Relaxed structures from a DFT study of the C vacancy at the C core of the 90° Shockley partial in SiC (F-43m)

They can include metastable forms and reference structures, such as a clean host or a free molecule. Learned potentials proposed many of the starting structures, and made any amorphous part.

The defect in the dipole's cell (C287Si288), relaxed in r2SCAN:
575
Lattice="15.0888 -15.1411 0.0158 16.9147 15.1411 -0.0209 0 0 12.3218" pbc="T T T"
C 8.44 -7.887 0.01
Si 15.608 -7.252 0.005
C 15.648 -5.361 0.008
C 20.928 -5.379 0.015
Si 22.697 -4.786 0.032
Si 6.601 -4.695 0.005
Si 17.437 -4.728 0.009
C 12.197 -2.823 0.002
C 17.545 -2.841 0.011
Si 14.038 -2.196 0.007
Si 19.344 -2.209 0.01
C 2.609 -0.306 0.022
C 14.297 -0.313 0.009
C 19.592 -0.325 -0.002
Si 16.097 0.325 0.003
Si 6.048 0.363 0.012
C 16.277 2.213 0.007
C 21.652 2.173 0.019
Si 18.077 2.845 0.009
Si 12.823 2.9 0.002
C 18.152 4.736 0.006
C 23.542 4.67 0.023
C 12.866 4.766 0.003
Si 25.343 5.322 -0.003
Si 14.628 5.379 0.002
Si 19.947 5.359 0.01
C 9.336 7.25 -0.008
C 14.635 7.256 -0.002
C 19.965 7.256 0
Si 11.097 7.865 0.003
Si 16.399 7.889 -0.006
Si 21.756 7.886 0.001
C 11.069 9.737 0.015
C 21.731 9.789 -0.011
C 22.755 -2.915 0.057
Si 10.915 0.502 0.14
Si 23.503 2.742 0.069
Si 24.504 -2.327 0.16
C 25 -0.511 0.629
Si 8.813 0.506 1.165
C 26.549 -0.495 1.289
C 9.411 -2.731 1.447
C 13.042 -12.935 1.527
Si 14.806 -12.295 1.537
C 14.733 -10.406 1.542
C 20.028 -10.365 1.529
Si 11.126 -9.805 1.544
Si 16.502 -9.77 1.544
C 11.128 -7.887 1.542
C 16.489 -7.883 1.545
C 21.774 -7.881 1.539
Si 12.929 -7.253 1.545
Si 18.26 -7.248 1.546
C 12.967 -5.352 1.547
C 18.292 -5.367 1.55
C 7.55 -5.298 1.542
Si 9.368 -4.661 1.505
Si 14.774 -4.728 1.549
C 3.823 -2.813 1.546
Si 26.958 -2.329 1.527
Si 11.341 -2.15 1.528
C 22.132 -0.381 1.549
C 16.923 -0.314 1.549
Si 18.736 0.318 1.538
Si 30.153 0.312 1.479
C 3.256 2.231 1.526
C 13.647 2.22 1.545
C 8.446 2.321 1.465
Si 26.253 2.726 1.539
Si 4.979 2.906 1.513
Si 10.198 2.949 1.525
Si 15.424 2.85 1.549
C 15.494 4.738 1.544
C 26.237 4.665 1.532
C 10.217 4.798 1.536
Si 6.694 5.403 1.508
Si 11.986 5.384 1.539
Si 17.274 5.37 1.545
C 11.985 7.249 1.541
C 17.289 7.261 1.537
C 22.666 7.251 1.544
Si 13.745 7.875 1.535
Si 19.07 7.893 1.538
C 13.71 9.751 1.526
C 19.039 9.789 1.527
Si 15.459 10.397 1.519
Si 20.82 10.431 1.527
C 15.364 12.283 1.498
Si 17.103 12.932 1.505
C 16.872 14.823 1.497
Si 23.545 -7.295 1.55
Si 7.544 -7.232 1.553
C 23.543 -5.45 1.561
Si 20.065 -4.751 1.554
Si 25.291 -4.843 1.608
C 20.145 -2.868 1.557
C 14.881 -2.835 1.554
Si 21.915 -2.271 1.574
Si 16.698 -2.201 1.551
Si 5.608 -2.143 1.562
C 5.332 -0.256 1.608
C 11.758 -0.298 1.592
Si 3.475 0.345 1.555
Si 13.503 0.329 1.566
C 18.947 2.207 1.553
Si 20.776 2.819 1.563
C 20.839 4.72 1.555
Si 22.649 5.327 1.567
C 25.266 -3.005 1.688
C 24.365 2.103 1.652
Si 23.88 0.228 1.888
C 9.092 -0.275 2.894
Si 27.407 0.266 2.921
Si 8.602 -2.103 3.02
C 29.279 -0.336 2.983
C 27.24 2.164 3.043
Si 29.028 2.82 3.044
Si 7.575 2.948 3.013
C 7.577 4.802 3.042
C 18.023 12.298 3.048
Si 14.466 12.917 3.03
C 15.709 -12.925 3.076
Si 17.459 -12.285 3.085
C 12.048 -10.421 3.08
C 17.391 -10.401 3.083
Si 13.831 -9.781 3.081
Si 19.146 -9.759 3.079
C 8.441 -7.884 3.091
C 13.822 -7.886 3.083
C 19.13 -7.887 3.084
Si 15.607 -7.254 3.085
Si 20.894 -7.273 3.082
Si 10.236 -7.23 3.08
C 15.646 -5.364 3.088
C 20.903 -5.416 3.09
C 10.258 -5.301 3.068
Si 22.669 -4.848 3.093
Si 12.082 -4.703 3.087
Si 17.432 -4.733 3.089
Si 6.652 -4.637 3.088
C 22.675 -3.023 3.097
C 27.853 -2.906 3.067
C 12.167 -2.804 3.099
C 17.535 -2.845 3.092
C 6.645 -2.668 3.087
Si 2.864 -2.197 3.078
Si 14.027 -2.189 3.098
Si 19.323 -2.22 3.094
C 2.617 -0.306 3.076
C 14.295 -0.306 3.124
C 19.537 -0.331 3.09
Si 0.814 0.324 3.053
Si 10.865 0.348 3.095
Si 16.101 0.326 3.107
Si 21.328 0.271 3.07
C 11.013 2.239 3.062
C 16.281 2.214 3.092
C 21.651 2.162 3.119
C 5.818 2.353 3.065
Si 18.081 2.846 3.094
Si 12.788 2.855 3.079
C 12.844 4.736 3.08
C 18.156 4.74 3.088
C 23.543 4.682 3.127
Si 25.349 5.328 3.08
Si 9.34 5.399 3.073
Si 14.617 5.363 3.081
Si 19.953 5.364 3.092
C 14.627 7.245 3.075
C 9.337 7.25 3.081
C 19.975 7.268 3.081
Si 11.108 7.841 3.09
Si 16.394 7.884 3.074
Si 21.771 7.903 3.082
C 11.095 9.69 3.106
C 16.358 9.772 3.061
C 21.762 9.829 3.07
Si 12.828 10.355 3.072
Si 18.122 10.409 3.062
Si 24.357 -2.355 3.237
Si 6.01 0.502 3.211
Si 23.526 2.76 3.185
C 23.843 -0.522 3.719
Si 8.103 0.512 4.249
C 22.318 -0.5 4.441
C 26.758 -0.383 4.494
Si 30.154 0.311 4.547
C 8.435 2.322 4.549
C 13.035 -12.938 4.606
Si 14.805 -12.299 4.617
C 14.732 -10.408 4.622
C 20.026 -10.362 4.629
Si 11.149 -9.78 4.622
Si 16.502 -9.772 4.624
C 11.14 -7.872 4.618
C 16.488 -7.885 4.626
C 21.776 -7.879 4.622
Si 18.258 -7.252 4.624
Si 23.546 -7.285 4.637
Si 7.543 -7.233 4.633
Si 12.936 -7.247 4.623
C 12.974 -5.35 4.623
C 18.289 -5.373 4.629
C 23.547 -5.431 4.642
C 7.549 -5.301 4.628
Si 20.062 -4.764 4.628
Si 9.365 -4.662 4.621
Si 14.778 -4.727 4.628
C 20.14 -2.89 4.633
C 3.804 -2.83 4.615
C 14.89 -2.838 4.632
C 9.403 -2.733 4.619
Si 21.912 -2.328 4.62
Si 26.971 -2.276 4.592
Si 16.703 -2.201 4.635
Si 5.572 -2.144 4.623
C 16.946 -0.316 4.643
Si 3.411 0.336 4.639
Si 18.75 0.318 4.638
C 3.248 2.23 4.616
C 13.634 2.224 4.627
C 18.949 2.208 4.638
Si 15.421 2.849 4.629
Si 20.776 2.82 4.644
Si 26.34 2.807 4.621
Si 4.974 2.911 4.617
Si 10.191 2.902 4.6
C 15.49 4.737 4.625
C 20.838 4.72 4.637
C 26.279 4.71 4.613
C 10.213 4.768 4.61
Si 6.696 5.401 4.594
Si 11.982 5.367 4.623
Si 17.271 5.368 4.625
C 11.988 7.229 4.627
C 17.286 7.259 4.617
C 22.665 7.255 4.629
Si 13.747 7.865 4.616
Si 19.067 7.89 4.618
C 13.719 9.739 4.606
C 19.034 9.783 4.606
Si 15.463 10.397 4.599
Si 20.813 10.423 4.607
C 15.373 12.287 4.578
Si 17.111 12.933 4.585
C 16.887 14.826 4.568
Si 25.308 -4.841 4.657
C 25.294 -2.995 4.685
Si 11.298 -2.152 4.654
C 5.157 -0.281 4.677
C 11.577 -0.267 4.7
Si 13.439 0.341 4.659
C 24.563 2.133 4.727
Si 22.648 5.333 4.652
Si 25.016 0.251 4.89
C 7.822 -0.282 5.96
Si 27.579 0.262 6.037
C 10.273 -5.328 6.149
C 27.861 -2.923 6.125
Si 8.319 -2.136 6.092
C 19.665 -0.336 6.137
C 29.367 -0.339 6.102
Si 21.551 0.26 6.102
C 27.271 2.154 6.146
C 5.87 2.259 6.142
Si 29.043 2.83 6.14
Si 7.584 2.936 6.102
C 7.575 4.793 6.129
Si 9.341 5.39 6.149
C 16.36 9.778 6.146
Si 12.832 10.349 6.142
Si 18.125 10.412 6.145
C 18.027 12.302 6.135
Si 14.479 12.908 6.117
C 15.703 -12.925 6.161
Si 17.453 -12.283 6.166
C 12.053 -10.414 6.163
C 17.392 -10.395 6.165
Si 13.836 -9.776 6.165
Si 19.145 -9.739 6.162
C 8.443 -7.885 6.172
C 13.824 -7.881 6.165
C 19.137 -7.866 6.165
Si 15.61 -7.251 6.167
Si 10.241 -7.241 6.16
Si 20.906 -7.25 6.163
C 15.65 -5.36 6.17
C 20.931 -5.377 6.17
Si 22.704 -4.783 6.181
Si 6.6 -4.694 6.167
Si 12.093 -4.713 6.163
Si 17.438 -4.729 6.171
C 22.765 -2.898 6.183
C 6.523 -2.803 6.162
C 12.2 -2.821 6.165
C 17.549 -2.84 6.174
Si 2.871 -2.193 6.164
Si 14.041 -2.195 6.173
Si 19.35 -2.217 6.169
C 2.608 -0.306 6.187
C 14.304 -0.311 6.177
Si 0.801 0.323 6.155
Si 16.108 0.325 6.175
Si 6.046 0.363 6.174
C 16.28 2.214 6.172
C 21.698 2.153 6.16
C 11.069 2.348 6.156
Si 23.555 2.722 6.228
Si 18.081 2.843 6.174
Si 12.822 2.9 6.166
C 18.152 4.735 6.169
C 23.555 4.662 6.192
C 12.864 4.766 6.167
Si 25.352 5.325 6.159
Si 14.627 5.38 6.165
Si 19.949 5.355 6.173
C 9.338 7.246 6.159
C 14.634 7.257 6.161
C 19.965 7.255 6.162
Si 11.107 7.843 6.167
Si 16.398 7.891 6.156
Si 21.755 7.887 6.164
C 11.091 9.698 6.178
C 21.73 9.789 6.151
Si 24.548 -2.35 6.256
Si 10.914 0.502 6.303
C 25.104 -0.539 6.621
Si 8.811 0.507 7.327
C 26.604 -0.508 7.413
C 9.411 -2.731 7.609
C 8.445 2.321 7.626
C 13.045 -12.936 7.696
Si 14.809 -12.295 7.703
C 14.735 -10.405 7.705
C 20.029 -10.361 7.691
Si 11.13 -9.807 7.705
Si 16.504 -9.768 7.706
C 11.13 -7.888 7.703
C 16.494 -7.88 7.706
C 21.776 -7.872 7.701
Si 12.931 -7.252 7.706
Si 23.544 -7.282 7.713
Si 7.545 -7.234 7.714
Si 18.265 -7.243 7.707
C 12.971 -5.35 7.709
C 18.302 -5.361 7.71
C 23.545 -5.428 7.722
C 7.55 -5.298 7.703
Si 25.305 -4.857 7.749
Si 9.368 -4.661 7.667
Si 14.779 -4.726 7.712
Si 20.077 -4.741 7.711
C 20.168 -2.859 7.712
C 3.822 -2.812 7.709
C 14.891 -2.833 7.717
Si 21.941 -2.255 7.72
Si 26.987 -2.338 7.662
Si 16.716 -2.199 7.716
Si 5.608 -2.143 7.724
Si 11.341 -2.149 7.69
C 22.243 -0.383 7.718
C 16.968 -0.314 7.712
Si 3.474 0.346 7.719
Si 13.503 0.331 7.728
Si 18.812 0.312 7.704
Si 30.154 0.312 7.661
C 3.257 2.232 7.689
C 13.646 2.222 7.707
C 18.969 2.201 7.709
Si 26.274 2.715 7.699
Si 20.8 2.8 7.716
Si 4.979 2.908 7.675
Si 10.197 2.949 7.688
Si 15.424 2.853 7.71
C 15.493 4.74 7.706
C 20.847 4.707 7.71
C 26.242 4.658 7.69
C 10.217 4.799 7.7
Si 22.655 5.321 7.724
Si 6.695 5.409 7.67
Si 11.987 5.383 7.706
Si 17.273 5.371 7.706
C 11.986 7.246 7.712
C 22.667 7.248 7.705
C 17.288 7.262 7.699
Si 13.745 7.875 7.701
Si 19.069 7.893 7.698
C 13.711 9.752 7.695
C 19.038 9.79 7.689
Si 15.46 10.398 7.685
Si 20.819 10.432 7.689
C 15.366 12.284 7.668
Si 17.104 12.933 7.673
C 16.873 14.824 7.672
C 25.305 -3.034 7.779
C 5.331 -0.255 7.77
C 11.758 -0.297 7.754
C 24.41 2.04 7.825
Si 24.062 0.075 7.962
C 9.091 -0.275 9.054
Si 27.338 0.254 9.103
C 15.71 -12.923 9.242
Si 17.461 -12.281 9.248
C 12.044 -10.427 9.242
C 17.395 -10.395 9.245
Si 13.83 -9.782 9.244
Si 19.151 -9.75 9.241
C 13.823 -7.886 9.245
C 19.14 -7.872 9.245
Si 15.61 -7.252 9.246
Si 10.235 -7.234 9.24
Si 20.905 -7.25 9.244
C 15.655 -5.361 9.249
C 10.258 -5.304 9.229
Si 12.083 -4.703 9.248
Si 6.652 -4.638 9.249
C 27.838 -2.898 9.237
C 6.645 -2.668 9.248
Si 24.445 -2.257 9.244
Si 2.863 -2.196 9.241
Si 8.601 -2.103 9.181
C 2.616 -0.304 9.242
C 29.24 -0.336 9.162
Si 0.812 0.326 9.223
C 11.013 2.24 9.223
C 16.286 2.215 9.248
C 27.232 2.152 9.212
C 5.819 2.355 9.226
Si 18.088 2.843 9.248
Si 29.022 2.813 9.211
Si 12.788 2.857 9.241
Si 7.575 2.952 9.175
C 12.844 4.738 9.245
C 18.158 4.737 9.244
C 7.577 4.807 9.203
Si 25.347 5.318 9.238
Si 9.34 5.405 9.235
Si 14.617 5.365 9.244
Si 19.955 5.359 9.247
C 14.627 7.247 9.24
C 9.336 7.261 9.242
C 19.976 7.265 9.238
Si 16.394 7.885 9.237
Si 21.771 7.903 9.24
C 16.357 9.773 9.227
C 21.762 9.828 9.23
Si 12.822 10.363 9.238
Si 18.121 10.409 9.226
C 18.021 12.298 9.214
Si 14.455 12.919 9.2
C 8.441 -7.89 9.251
C 20.926 -5.379 9.251
Si 22.693 -4.784 9.258
Si 17.445 -4.726 9.252
C 22.731 -2.92 9.259
C 12.169 -2.804 9.259
C 17.561 -2.838 9.256
Si 14.031 -2.189 9.257
Si 19.365 -2.211 9.264
C 14.303 -0.305 9.279
C 19.632 -0.328 9.27
Si 10.864 0.349 9.255
Si 16.114 0.326 9.259
Si 21.481 0.275 9.298
C 21.668 2.167 9.281
Si 23.522 2.736 9.327
C 23.548 4.666 9.277
Si 11.104 7.854 9.257
C 11.085 9.71 9.274
Si 6.011 0.504 9.372
Si 8.104 0.513 10.41
C 26.583 -0.384 10.671
Si 30.127 0.31 10.714
C 8.436 2.324 10.709
C 15.362 12.288 10.745
Si 17.102 12.934 10.749
C 16.871 14.826 10.733
C 13.029 -12.938 10.771
Si 14.801 -12.299 10.78
C 14.731 -10.407 10.784
C 20.028 -10.358 10.79
Si 11.135 -9.795 10.783
Si 16.502 -9.769 10.785
C 11.133 -7.882 10.779
C 16.492 -7.881 10.787
C 21.778 -7.87 10.783
Si 12.932 -7.252 10.783
Si 23.544 -7.269 10.795
Si 7.543 -7.236 10.791
Si 18.265 -7.243 10.786
C 12.973 -5.353 10.783
C 18.304 -5.36 10.792
C 23.538 -5.409 10.803
C 7.549 -5.303 10.788
Si 25.279 -4.787 10.811
Si 9.365 -4.664 10.781
Si 14.779 -4.728 10.787
Si 20.083 -4.737 10.796
C 20.19 -2.857 10.805
C 25.236 -2.903 10.835
C 3.805 -2.831 10.776
C 14.893 -2.839 10.79
C 9.403 -2.734 10.779
Si 26.938 -2.253 10.762
Si 11.297 -2.153 10.813
Si 16.71 -2.2 10.791
Si 21.985 -2.247 10.824
Si 5.573 -2.144 10.783
C 22.373 -0.403 10.837
C 5.16 -0.281 10.838
C 16.95 -0.315 10.792
Si 3.414 0.338 10.8
Si 13.439 0.341 10.813
Si 18.757 0.318 10.79
C 3.251 2.232 10.777
C 13.635 2.223 10.786
C 18.948 2.209 10.793
Si 15.422 2.848 10.785
Si 20.77 2.824 10.803
Si 26.304 2.764 10.778
Si 4.976 2.914 10.778
Si 10.192 2.904 10.76
C 15.492 4.736 10.784
C 20.837 4.723 10.793
C 26.257 4.683 10.774
C 10.213 4.771 10.769
Si 22.646 5.332 10.802
Si 6.697 5.408 10.754
Si 11.981 5.374 10.785
Si 17.273 5.367 10.783
C 11.985 7.241 10.791
C 17.288 7.257 10.777
C 22.665 7.253 10.784
Si 13.745 7.87 10.78
Si 19.068 7.888 10.777
C 13.712 9.745 10.772
C 19.035 9.782 10.766
Si 15.458 10.399 10.763
Si 20.814 10.422 10.767
C 11.577 -0.268 10.858
C 24.487 2.083 10.871
Si 24.688 0.184 11.138
C 7.824 -0.282 12.12
Si 27.483 0.263 12.197
C 15.704 -12.925 12.32
Si 17.454 -12.283 12.326
C 12.045 -10.419 12.324
C 17.392 -10.395 12.326
Si 13.83 -9.779 12.325
Si 19.145 -9.739 12.323
C 13.821 -7.883 12.325
C 19.136 -7.866 12.327
Si 10.238 -7.244 12.32
Si 20.905 -7.25 12.326
C 10.272 -5.33 12.309
Si 12.091 -4.715 12.323
C 27.83 -2.911 12.297
C 6.524 -2.803 12.322
Si 2.871 -2.194 12.323
Si 8.319 -2.136 12.252
C 29.308 -0.337 12.255
Si 0.802 0.324 12.311
Si 21.442 0.279 12.309
C 27.242 2.155 12.307
C 5.871 2.259 12.302
C 11.07 2.348 12.315
Si 29.026 2.825 12.3
Si 7.585 2.938 12.261
C 7.576 4.795 12.288
Si 9.342 5.393 12.307
C 16.361 9.776 12.304
Si 12.82 10.362 12.304
Si 18.125 10.411 12.304
C 18.027 12.3 12.293
Si 14.454 12.912 12.279
